Relaxed structures from a DFT study of Ga on Hf's site near the interface of amorphous HfO2 on amorphous InGa3Zn2O8

They can include metastable forms and reference structures, such as a clean host or a free molecule. Learned potentials proposed many of the starting structures, and made any amorphous part.

A periodic cell (Ga31Hf39In10O160Zn20, net moment 1 μB), relaxed in r2SCAN:
260
Lattice="11 0 0 0 11 0 0 0 25.96" pbc="T T T"
Ga 0.907 4.795 0.172
O 0.633 1.226 0.375
Ga 1.832 9.265 0.532
O 4.307 10.936 0.649
O 4.532 5.692 0.715
O 0.649 7.872 0.709
O 10.253 5.754 0.928
O 3.501 8.404 0.88
Zn 4.744 1.845 0.986
In 9.71 2.376 1.1
O 7.65 9.868 1.317
Zn 7.248 0.768 1.705
O 1.833 5.422 1.687
O 7.208 5.819 1.668
Zn 7.091 7.903 1.782
In 9.752 9.781 1.829
O 1.008 10.251 1.917
Zn 5.715 4.532 2.043
Ga 1.389 1.213 2.121
O 6.206 2.572 2.131
Ga 4.506 9.72 2.083
O 3.144 1.957 2.18
Ga 0.498 6.706 2.244
O 9.094 7.738 2.311
O 0.573 2.945 2.39
In 3.47 6.714 2.422
O 9.308 0.801 2.48
Ga 8.902 5.53 2.514
O 8.883 3.651 2.574
Zn 2.641 3.774 2.701
O 5.238 8.025 2.848
O 5.762 0.009 2.996
O 1.7 7.791 3.129
O 4.246 4.866 3.363
O 10.589 5.727 3.544
O 3.33 10.104 3.454
Zn 7.517 2.802 3.624
Zn 4.039 0.947 3.709
Ga 1.491 9.594 3.721
Ga 0.175 4.006 3.877
O 1.168 0.686 4.048
O 10.29 9.604 3.996
O 8.159 6.017 4.255
In 10.077 0.759 4.503
In 9.061 7.905 4.475
Ga 6.746 10.611 4.481
O 1.909 4.217 4.56
Ga 5.436 7.842 4.704
O 7.099 8.844 4.685
O 8.009 0.952 4.935
O 3.47 6.874 4.874
O 10.258 2.92 5.043
O 6.592 3.527 5.101
Ga 3.469 5.024 5.151
O 3.68 1.923 5.266
Ga 7.212 5.16 5.535
O 1.613 9.272 5.583
O 5.894 6.407 5.721
O 5.868 0.212 5.984
In 1.888 1.216 6.008
Ga 2.759 7.993 6.135
Zn 5.048 2.874 6.17
O 4.572 8.67 6.341
O 9.733 7.87 6.445
O 10.809 0.302 6.545
Zn 0.007 9.295 6.672
Ga 7.448 1.098 6.767
Ga 10.447 3.377 6.809
O 4.067 4.507 6.838
Ga 4.729 10.36 7.118
O 1.052 2.619 7.322
O 10.535 5.122 7.315
O 7.939 5.178 7.258
Zn 5.663 7.217 7.411
O 3.018 10.995 7.39
O 6.305 2.313 7.575
O 9.082 2.296 7.566
Ga 9.118 6.6 7.622
O 2.027 7.424 7.723
O 8.308 10.741 7.779
Ga 9.929 0.606 8.209
O 7.4 7.64 8.241
Zn 0.921 5.875 8.3
O 5.764 10.401 8.623
In 7.697 3.601 8.668
O 0.375 9.835 8.656
Ga 4.214 4.672 8.775
O 4.542 6.651 8.881
Ga 7.439 9.419 8.859
Ga 2.185 10.342 8.906
Zn 1.762 2.673 9.029
Zn 5.457 1.544 9.182
O 3.764 2.886 9.162
O 10.202 6.91 9.207
Ga 2.844 7.393 9.463
O 6.022 4.629 9.588
O 2.357 5.485 9.628
O 3.454 9.179 9.572
O 1.947 0.785 9.976
O 9.904 1.014 10.036
Ga 10.712 8.71 10.021
O 7.171 2.06 10.089
O 8.943 9.341 10.131
In 6.327 6.656 10.192
O 8.867 4.178 10.438
O 6.426 8.854 10.492
O 1.323 7.873 10.615
Ga 9.554 5.891 10.679
Ga 4.859 9.908 10.664
O 4.826 0.731 10.785
O 1.135 3.161 10.772
Ga 8.312 0.963 11.026
Zn 0.482 0.493 11.151
In 3.302 2.027 11.219
O 8.149 6.877 11.191
Ga 1.835 4.822 11.443
Zn 7.196 3.508 11.524
O 3.54 4.056 11.715
O 10.963 5.349 11.71
Ga 7.954 8.835 11.692
O 5.055 6.73 11.851
O 0.077 9.656 11.881
In 10.252 3.199 12.054
O 7.717 10.714 12.233
O 4.497 9.41 12.382
O 8.331 2.154 12.509
Ga 4.725 5.115 12.535
Ga 1.127 8.1 12.509
O 10.964 1.348 12.822
O 2.1 6.379 12.846
O 2.802 1 12.954
O 6.257 4.206 12.964
Zn 5.674 8.101 13.182
O 1.271 3.773 13.34
O 10.577 7.449 13.41
O 7.575 8.27 13.372
Zn 10.369 10.485 13.485
Zn 3.487 10.29 13.646
O 9.697 4.252 13.868
Hf 0.241 5.573 13.899
Hf 7.41 0.874 14.101
Hf 1.54 1.986 14.132
O 2.096 8.695 14.07
O 4.314 5.309 14.387
Zn 8.907 7.496 14.524
O 5.711 2.097 14.696
Hf 3.168 6.984 14.715
O 8.938 10.768 14.763
Hf 5.779 4.09 15.032
O 4.894 8.029 14.96
O 0.565 10.951 15.063
O 6.118 10.697 15.268
O 8.427 2.224 15.369
O 1.65 5.727 15.394
O 2.985 2.487 15.536
O 3.337 10.649 15.543
O 7.35 5.149 15.63
O 10.068 6.026 15.651
O 0.335 2.359 15.76
Hf 9.154 4.16 15.875
Hf 9.932 0.973 16.128
Hf 4.604 1.092 16.141
O 7.916 8.017 16.102
Hf 1.58 9.56 16.133
Hf 6.129 8.958 16.421
O 2.672 7.744 16.595
O 10.991 8.23 16.639
O 5.406 3.958 16.993
O 10.942 4.213 17.141
Hf 0.695 6.332 17.102
Hf 1.813 3.079 17.192
O 5.42 7.265 17.524
O 10.143 10.512 17.511
O 5.969 1.266 17.642
Hf 9.13 8.648 17.643
O 8.407 4.373 17.805
Hf 6.803 5.741 17.777
O 3.506 1.946 17.923
O 9.507 1.948 17.918
O 7.494 9.837 17.857
O 2.169 10.151 17.892
O 2.158 4.921 18.045
O 4.944 9.781 17.963
Hf 3.639 8.168 18.438
O 1.041 1.838 18.572
O 8.194 7.013 18.561
Hf 5.323 2.913 18.812
O 10.688 5.869 18.913
O 1.593 7.589 18.943
Hf 10.03 3.763 18.96
Hf 6.418 10.979 19.248
Hf 2.679 0.547 19.328
Hf 10.049 0.513 19.278
O 5.936 4.923 19.343
O 10.1 8.567 19.473
O 3.764 6.591 19.726
O 6.953 2.235 19.86
O 4.663 0.943 20.016
Hf 1.696 5.712 19.952
Ga 9.423 6.756 20.043
O 3.225 9.48 20.106
O 0.751 10.867 20.183
O 8.366 10.852 20.168
O 0.689 3.952 20.33
O 8.74 4.769 20.267
O 4.192 3.432 20.418
O 9.795 2.206 20.527
Hf 0.929 8.814 20.535
O 6.194 9.66 20.904
O 2.378 1.636 21.145
Hf 4.682 5.321 21.12
O 0.39 6.851 21.256
O 8.312 7.516 21.344
Hf 7.723 3.247 21.441
Hf 0.572 2.318 21.545
O 2.622 5.549 21.736
Hf 4.388 9.008 21.838
Hf 8.179 9.503 21.772
O 6.521 4.802 21.925
O 10.339 9.48 21.911
Hf 4.253 1.986 21.986
O 5.352 7.138 21.985
O 2.305 8.421 22.152
O 8.955 5.142 22.346
O 6.262 2.124 22.542
O 4.259 10.92 22.503
Hf 7.264 6.523 22.809
O 4.193 3.913 22.883
Hf 1.608 6.738 23.043
O 8.707 2.62 23.134
O 0.451 0.883 23.217
O 0.492 3.417 23.171
O 7.286 8.562 23.439
O 8.697 10.631 23.48
Hf 10.684 10.109 23.748
O 0.282 8.141 23.938
O 3.192 1.642 24.031
Hf 9.635 4.266 24.006
O 4.332 8.865 23.984
O 5.831 5.864 24.43
O 3.124 6.309 24.37
Hf 7.104 2.095 24.469
O 0.328 5.718 24.503
O 8.606 6.291 24.527
Hf 3.943 10.794 24.541
O 6.091 0.203 24.669
Hf 1.297 2.094 24.674
Hf 4.143 4.416 24.756
O 1.938 10.211 24.934
Hf 7.511 9.842 25.118
O 8.062 3.776 25.257
Hf 4.67 7.375 25.306
O 5.405 2.935 25.404
Hf 10.19 7.282 25.38
O 2.354 3.75 25.478
O 9.608 9.317 25.542
O 10.732 3.4 25.575
Zn 7.217 5.427 25.765
O 8.222 1.128 25.906
O 6.378 8.232 25.9

A periodic cell (Ga31Hf39In10O160Zn20, charge +1), relaxed in r2SCAN:
260
Lattice="11 0 0 0 11 0 0 0 25.96" pbc="T T T"
Ga 0.915 4.856 0.137
O 0.697 1.292 0.367
O 5.809 8.779 0.405
Ga 1.737 9.312 0.469
O 4.192 0.031 0.62
O 4.5 5.686 0.694
O 0.389 8.046 0.784
O 10.179 5.799 0.853
O 3.293 8.35 0.852
Zn 4.766 1.871 0.994
In 9.755 2.41 1.112
O 7.819 9.885 1.298
Zn 7.226 7.924 1.585
Zn 7.323 0.767 1.677
O 1.794 5.482 1.655
O 7.188 5.839 1.679
In 9.893 9.743 1.817
Ga 4.645 9.629 1.87
O 1.071 10.315 1.92
Zn 5.697 4.58 2.015
Ga 1.441 1.239 2.113
O 6.224 2.606 2.112
O 3.171 2.011 2.186
Ga 0.448 6.754 2.209
O 0.587 2.963 2.388
O 9.036 7.722 2.428
O 9.353 0.805 2.451
Ga 8.877 5.574 2.55
In 3.425 6.744 2.472
O 8.884 3.68 2.571
Zn 2.623 3.809 2.693
O 5.184 7.944 2.874
O 5.866 10.997 2.884
O 1.655 7.807 3.135
O 3.456 10.067 3.324
O 4.223 4.863 3.353
O 10.592 5.725 3.5
Zn 4.076 0.89 3.637
Zn 7.524 2.808 3.617
Ga 1.63 9.619 3.684
Ga 0.164 4.016 3.877
O 1.217 0.678 4.04
O 10.267 9.611 4.006
O 8.193 5.989 4.329
Ga 6.749 10.604 4.44
In 10.097 0.738 4.478
In 9.011 7.936 4.531
O 1.899 4.184 4.569
Ga 5.429 7.82 4.688
O 7.062 8.842 4.727
O 8.017 0.94 4.908
O 3.402 6.831 4.896
O 10.256 2.901 5.024
O 6.615 3.486 5.129
O 3.716 1.867 5.212
Ga 3.459 4.997 5.162
Ga 7.191 5.141 5.557
O 1.672 9.309 5.56
O 5.845 6.365 5.707
O 5.87 0.198 5.955
In 1.914 1.216 5.987
Zn 5.048 2.831 6.143
Ga 2.745 7.975 6.142
O 4.56 8.645 6.345
O 10.815 0.297 6.535
O 9.745 7.869 6.472
Zn 0.029 9.297 6.609
Ga 7.454 1.087 6.734
Ga 10.445 3.345 6.791
O 4.057 4.444 6.842
Ga 4.731 10.345 7.088
O 1.066 2.613 7.304
O 10.521 5.092 7.297
O 7.914 5.165 7.284
O 3.035 0.007 7.396
Zn 5.646 7.197 7.394
O 6.286 2.275 7.58
O 9.07 2.272 7.551
Ga 9.122 6.57 7.614
O 2.002 7.408 7.724
O 8.292 10.721 7.76
Ga 9.921 0.569 8.19
O 7.383 7.619 8.223
Zn 0.918 5.835 8.276
O 0.374 9.806 8.637
O 5.743 10.394 8.627
In 7.692 3.572 8.663
Ga 4.205 4.632 8.773
Ga 7.442 9.393 8.834
O 4.534 6.616 8.874
Ga 2.181 10.316 8.883
Zn 1.756 2.62 9.017
Zn 5.441 1.526 9.179
O 3.774 2.829 9.17
O 10.192 6.864 9.208
Ga 2.833 7.357 9.451
O 6.011 4.59 9.6
O 2.356 5.439 9.605
O 3.442 9.147 9.566
O 1.94 0.745 9.974
O 9.89 0.982 10.016
Ga 10.713 8.663 9.986
O 7.148 2.017 10.082
O 8.944 9.302 10.102
In 6.321 6.624 10.169
O 8.852 4.136 10.438
O 6.427 8.819 10.472
O 1.318 7.826 10.606
Ga 4.869 9.88 10.601
Ga 9.545 5.849 10.678
O 4.821 0.709 10.785
O 1.155 3.119 10.764
Ga 8.306 0.92 11.012
Zn 0.463 0.429 11.127
In 3.269 2.002 11.23
O 8.138 6.843 11.188
Ga 1.834 4.791 11.431
Zn 7.185 3.478 11.519
O 3.545 4.037 11.701
O 10.956 5.297 11.699
Ga 7.965 8.798 11.667
O 5.051 6.717 11.848
O 0.053 9.599 11.872
In 10.245 3.156 12.054
O 7.723 10.662 12.215
O 4.544 9.434 12.363
O 8.307 2.111 12.491
Ga 4.723 5.091 12.539
Ga 1.1 8.044 12.5
O 10.942 1.292 12.792
O 2.091 6.328 12.835
O 2.784 0.949 12.948
O 6.256 4.184 12.96
Zn 5.672 8.079 13.152
O 1.258 3.71 13.327
O 10.558 7.386 13.41
O 7.572 8.229 13.36
Zn 10.347 10.444 13.47
Zn 3.45 10.238 13.622
O 9.681 4.203 13.863
Hf 0.234 5.509 13.899
O 2.089 8.65 14.041
Hf 7.386 0.831 14.093
Hf 1.5 1.921 14.135
O 4.323 5.271 14.391
Zn 8.908 7.429 14.541
O 5.678 2.059 14.696
Hf 3.157 6.934 14.707
O 8.918 10.717 14.743
O 4.895 7.987 14.922
Hf 5.8 4.052 15.034
O 0.56 10.937 15.059
O 6.1 10.645 15.236
O 8.385 2.165 15.357
O 1.651 5.674 15.384
O 2.926 2.408 15.542
O 3.312 10.583 15.515
O 7.378 5.083 15.633
O 0.24 2.376 15.712
O 10.08 5.949 15.657
Hf 9.192 4.067 15.9
Hf 9.905 0.923 16.114
Hf 4.578 1.025 16.124
O 7.923 7.929 16.118
Hf 1.557 9.515 16.136
Hf 6.134 8.907 16.401
O 2.67 7.708 16.578
O 10.982 8.17 16.645
O 5.403 3.968 17.004
Hf 0.699 6.273 17.105
Hf 1.785 3.04 17.191
O 10.954 4.176 17.182
O 5.429 7.225 17.511
O 10.144 10.455 17.489
O 5.959 1.238 17.597
Hf 9.131 8.582 17.672
O 8.419 4.343 17.814
Hf 6.825 5.69 17.772
O 7.494 9.786 17.827
O 3.505 1.926 17.916
O 9.513 1.928 17.887
O 4.933 9.757 17.892
O 2.18 10.094 17.879
O 2.178 4.886 18.023
Hf 3.651 8.129 18.417
O 1.045 1.731 18.521
O 8.186 6.951 18.614
Hf 5.304 2.866 18.778
O 10.699 5.845 18.925
Hf 10.004 3.779 19.013
O 1.619 7.551 18.956
Hf 10.104 0.503 19.233
Hf 6.443 10.96 19.213
Hf 2.702 0.499 19.312
O 6.05 4.829 19.396
O 10.091 8.5 19.489
O 3.802 6.499 19.671
O 6.96 2.158 19.79
Hf 1.732 5.675 19.946
O 4.68 0.931 19.987
Ga 9.408 6.661 20.108
O 3.283 9.452 20.076
O 8.401 10.827 20.115
O 0.787 10.819 20.165
O 0.778 3.892 20.269
O 4.22 3.424 20.424
O 9.84 2.16 20.489
O 8.971 4.725 20.548
Hf 0.9 8.779 20.531
O 6.205 9.648 20.837
O 2.405 1.604 21.122
Hf 4.725 5.305 21.121
Hf 7.666 3.282 21.299
O 0.394 6.789 21.282
O 8.324 7.505 21.404
Hf 0.602 2.303 21.515
O 2.672 5.572 21.733
Hf 8.22 9.535 21.729
Hf 4.393 9.06 21.812
O 10.35 9.476 21.887
Hf 4.262 2 21.986
O 6.661 4.913 21.972
O 5.265 7.162 21.953
O 2.291 8.449 22.128
O 6.271 2.161 22.523
O 4.332 10.953 22.493
O 4.283 3.984 22.895
Hf 7.103 6.716 22.852
O 8.705 2.839 22.986
Hf 1.605 6.768 23.042
O 0.548 3.465 23.117
O 0.455 0.953 23.198
O 7.104 8.709 23.377
O 8.712 10.638 23.434
Hf 10.772 10.136 23.734
O 8.885 6.07 23.801
O 0.296 8.163 23.936
O 3.234 1.669 23.988
Hf 9.738 4.255 23.985
O 4.293 8.884 23.978
O 3.132 6.344 24.382
Hf 7.09 2.174 24.455
O 0.374 5.75 24.511
O 5.901 6.072 24.515
Hf 4.013 10.825 24.541
O 6.155 0.248 24.715
Hf 1.35 2.111 24.654
Hf 4.151 4.478 24.795
O 1.908 10.268 24.872
Hf 7.635 9.803 25.091
O 8.104 3.875 25.221
Hf 10.046 7.324 25.311
O 5.43 2.98 25.388
Hf 4.576 7.448 25.366
O 10.746 3.429 25.544
O 2.376 3.781 25.46
O 9.778 9.602 25.489
Zn 7.416 5.613 25.72
O 8.086 7.667 25.653
O 8.236 1.252 25.922

A periodic cell (Ga31Hf39In10O160Zn20, net moment 1 μB), relaxed in r2SCAN:
260
Lattice="11 0 0 0 11 0 0 0 25.96" pbc="T T T"
Ga 0.922 4.866 0.139
O 0.711 1.3 0.365
O 5.823 8.784 0.417
Ga 1.745 9.322 0.474
O 4.193 0.036 0.622
O 4.508 5.698 0.697
O 0.399 8.053 0.781
O 10.184 5.81 0.852
O 3.301 8.36 0.857
Zn 4.771 1.878 0.993
In 9.766 2.419 1.117
O 7.825 9.904 1.292
Zn 7.236 7.93 1.583
Zn 7.325 0.796 1.679
O 1.798 5.493 1.656
O 7.191 5.852 1.685
In 9.901 9.755 1.821
Ga 4.652 9.643 1.879
O 1.076 10.324 1.922
Zn 5.703 4.585 2.021
Ga 1.45 1.25 2.114
O 6.227 2.617 2.111
O 3.177 2.02 2.186
Ga 0.454 6.764 2.208
O 0.588 2.967 2.385
O 9.043 7.742 2.426
O 9.356 0.812 2.453
In 3.43 6.753 2.482
O 8.898 3.691 2.574
Ga 8.879 5.581 2.552
Zn 2.634 3.815 2.698
O 5.87 0.005 2.882
O 5.184 7.957 2.883
O 1.658 7.819 3.135
O 3.458 10.08 3.328
O 4.227 4.878 3.357
O 10.597 5.737 3.498
Zn 4.082 0.903 3.642
Zn 7.527 2.832 3.611
Ga 1.636 9.631 3.69
Ga 0.163 4.024 3.869
O 1.222 0.689 4.044
O 10.273 9.625 4.009
O 8.199 6.005 4.329
Ga 6.756 10.618 4.435
In 10.105 0.751 4.485
In 9.019 7.949 4.532
O 1.897 4.194 4.566
Ga 5.436 7.837 4.694
O 7.072 8.857 4.724
O 8.026 0.948 4.914
O 3.401 6.835 4.902
O 10.261 2.914 5.027
O 6.608 3.514 5.109
O 3.72 1.891 5.21
Ga 3.458 5.001 5.162
Ga 7.197 5.155 5.558
O 1.672 9.311 5.563
O 5.858 6.387 5.715
O 5.87 0.208 5.945
In 1.925 1.238 5.991
Zn 5.059 2.843 6.146
Ga 2.748 7.981 6.148
O 4.562 8.654 6.341
O 10.828 0.311 6.54
O 9.751 7.882 6.474
Zn 0.035 9.311 6.622
Ga 7.456 1.084 6.739
Ga 10.454 3.363 6.794
O 4.065 4.46 6.84
Ga 4.738 10.354 7.087
O 1.077 2.634 7.304
O 10.531 5.111 7.297
O 7.925 5.173 7.282
O 3.04 0.015 7.393
Zn 5.651 7.214 7.404
O 6.308 2.286 7.568
O 9.091 2.286 7.558
Ga 9.124 6.585 7.619
O 2.006 7.421 7.731
O 8.309 10.728 7.761
Ga 9.931 0.587 8.196
O 7.393 7.629 8.229
Zn 0.917 5.851 8.293
O 0.382 9.819 8.643
O 5.763 10.389 8.606
In 7.698 3.576 8.664
Ga 4.214 4.643 8.771
Ga 7.442 9.405 8.842
O 4.535 6.627 8.875
Ga 2.19 10.331 8.887
Zn 1.759 2.647 9.023
Zn 5.452 1.521 9.172
O 3.769 2.854 9.167
O 10.199 6.881 9.21
Ga 2.837 7.371 9.46
O 6.018 4.603 9.593
O 2.354 5.459 9.62
O 3.449 9.159 9.566
O 1.944 0.763 9.972
O 9.899 0.99 10.025
Ga 10.715 8.684 9.998
O 7.164 2.032 10.082
O 8.945 9.315 10.117
In 6.323 6.634 10.178
O 8.862 4.152 10.44
O 6.425 8.832 10.48
O 1.32 7.846 10.614
Ga 4.86 9.884 10.641
Ga 9.549 5.865 10.681
O 4.825 0.707 10.781
O 1.134 3.137 10.765
Ga 8.31 0.935 11.018
Zn 0.475 0.455 11.137
In 3.292 2.004 11.22
O 8.142 6.855 11.188
Ga 1.833 4.796 11.439
Zn 7.189 3.483 11.517
O 3.541 4.034 11.713
O 10.959 5.322 11.71
Ga 7.957 8.808 11.682
O 5.058 6.705 11.85
O 0.068 9.621 11.881
In 10.244 3.173 12.055
O 7.718 10.68 12.221
O 4.508 9.397 12.371
O 8.318 2.123 12.501
Ga 4.727 5.088 12.54
Ga 1.111 8.061 12.508
O 10.948 1.311 12.804
O 2.099 6.346 12.842
O 2.784 0.969 12.945
O 6.261 4.182 12.964
Zn 5.674 8.076 13.168
O 1.265 3.734 13.33
O 10.568 7.409 13.421
O 7.575 8.24 13.371
Zn 10.359 10.458 13.477
Zn 3.459 10.253 13.625
O 9.689 4.22 13.869
Hf 0.239 5.531 13.903
Hf 7.398 0.842 14.094
Hf 1.51 1.945 14.13
O 2.087 8.659 14.064
O 4.331 5.277 14.395
Zn 8.903 7.444 14.536
O 5.689 2.07 14.701
Hf 3.167 6.945 14.712
O 8.929 10.731 14.748
O 4.9 7.989 14.946
Hf 5.811 4.064 15.036
O 0.569 10.948 15.068
O 6.111 10.658 15.245
O 8.397 2.179 15.364
O 1.66 5.684 15.389
O 2.937 2.422 15.545
O 3.324 10.597 15.522
O 7.389 5.095 15.638
O 0.252 2.39 15.715
O 10.091 5.965 15.666
Hf 9.204 4.081 15.903
Hf 9.917 0.938 16.116
Hf 4.589 1.036 16.126
O 7.931 7.936 16.13
Hf 1.571 9.526 16.136
Hf 6.143 8.915 16.405
O 2.678 7.712 16.59
O 10.994 8.185 16.655
O 5.415 3.979 17.008
Hf 0.711 6.287 17.109
Hf 1.796 3.052 17.192
O 10.965 4.187 17.188
O 5.446 7.237 17.529
O 10.149 10.468 17.493
O 5.969 1.249 17.602
Hf 9.14 8.593 17.677
O 8.431 4.354 17.82
Hf 6.837 5.703 17.78
O 7.505 9.797 17.834
O 3.515 1.939 17.919
O 9.525 1.94 17.893
O 4.945 9.766 17.903
O 2.191 10.107 17.883
O 2.189 4.896 18.029
Hf 3.664 8.135 18.425
O 1.057 1.742 18.524
O 8.201 6.962 18.624
Hf 5.316 2.879 18.782
O 10.711 5.859 18.929
Hf 10.015 3.792 19.017
O 1.627 7.566 18.963
Hf 10.114 0.513 19.236
Hf 6.451 10.969 19.215
Hf 2.714 0.51 19.314
O 6.064 4.839 19.402
O 10.1 8.519 19.496
O 3.809 6.51 19.678
O 6.972 2.171 19.792
O 4.691 0.943 19.991
Hf 1.743 5.691 19.951
Ga 9.426 6.675 20.117
O 3.292 9.466 20.082
O 8.41 10.841 20.121
O 0.798 10.834 20.17
O 0.789 3.905 20.272
O 4.233 3.436 20.429
O 9.852 2.171 20.491
Hf 0.911 8.794 20.534
O 8.983 4.737 20.555
O 6.213 9.659 20.84
O 2.418 1.617 21.125
Hf 4.726 5.319 21.127
Hf 7.671 3.298 21.301
O 0.395 6.805 21.284
O 8.332 7.518 21.409
Hf 0.614 2.315 21.516
O 2.669 5.579 21.739
Hf 8.231 9.547 21.731
Hf 4.402 9.071 21.818
O 10.361 9.492 21.891
Hf 4.273 2.014 21.994
O 6.668 4.928 21.977
O 5.272 7.174 21.959
O 2.302 8.458 22.132
O 6.284 2.168 22.524
O 4.34 10.964 22.498
O 4.29 3.992 22.9
Hf 7.112 6.728 22.858
O 8.713 2.851 22.985
Hf 1.615 6.775 23.043
O 0.554 3.475 23.118
O 0.467 0.963 23.2
O 7.111 8.724 23.377
O 8.723 10.649 23.437
Hf 10.785 10.146 23.74
O 8.898 6.082 23.795
O 0.299 8.171 23.935
O 3.241 1.679 23.994
Hf 9.745 4.267 23.985
O 4.306 8.894 23.985
O 3.141 6.357 24.386
Hf 7.101 2.186 24.457
O 0.384 5.76 24.512
O 5.909 6.082 24.518
Hf 4.017 10.833 24.547
O 6.162 0.258 24.718
Hf 1.357 2.126 24.656
Hf 4.162 4.487 24.794
O 1.915 10.266 24.87
Hf 7.644 9.818 25.09
O 8.11 3.889 25.217
Hf 10.053 7.334 25.311
O 5.44 2.991 25.389
Hf 4.583 7.456 25.376
O 10.752 3.441 25.545
O 2.384 3.794 25.461
O 9.788 9.616 25.494
O 8.094 7.678 25.647
Zn 7.418 5.62 25.729
O 8.25 1.261 25.917
